DFT results

At the rev-vdW-DF2 level, adsorbed BH on Ru(0001) (remark: this method missed its lab check) shows a formation energy (against BH3(g) and H2(g)) of -1.72 eV.
According to RPBE//rev-vdW-DF2, adsorbed MoI on Mo(111) (remark: the same calculation in rev-vdW-DF2 missed its lab check) has a formation energy (against Mo(s), HI(g) and H2(g)) of -1.88 eV.
According to PBEsol, the Ir adatom on fcc Ir(110) (in a larger cell of 160 sites, ideal cut) (remark: not checked against measurements) has a formation energy (against the bulk) of 0.75 eV.
At the r2SCAN level, interstitial O2 in a-InGaZnO4 (cooling rate 3 K/ps) (at a site beside a void where it rests at charge 0 as a triplet O2 molecule, with O bonded to no metal, and O bonded to no metal, Fermi level at the conduction band minimum, against O2 gas) (remark: a learned potential made the glass; not checked against measurements, and a related check on crystals missed; without dispersion; one site in one model; includes a lasting rearrangement of the glass) shows a formation energy (charge -1) of 0.50 eV and a formation energy (charge -2) of 0.54 eV.
At the optB88-vdW//rev-vdW-DF2 level, Rh(cyclo[C(CHCH3)CHCHCHCH])(chd) adsorbed on Rh(111) (chd: 1,3-cyclohexadiene) (remark: the same calculation in rev-vdW-DF2 missed its lab check) shows a formation energy (against Rh(s), CH4(g) and H2(g)) of 10.59 eV.
According to HSE06, absorbed moisture (a single H2O, molecular or as two -OH groups) in amorphous indium-gallium-zinc oxide with a metal atom ratio of 3:1:1 (at a site beside a void where it rests at charge 0 as two hydroxyls, with O bonded to Zn at 2.04 Å, Zn at 2.08 Å, Zn at 2.12 Å, and O bonded to Ga at 2.10 Å, In at 2.12 Å, Zn at 2.12 Å, Fermi level at the conduction band minimum, against water vapour) (remark: a learned potential made the glass; not checked against measurements, and a related check on crystals missed; without dispersion; one site in one model) has a formation energy (charge 0) of -0.79 eV.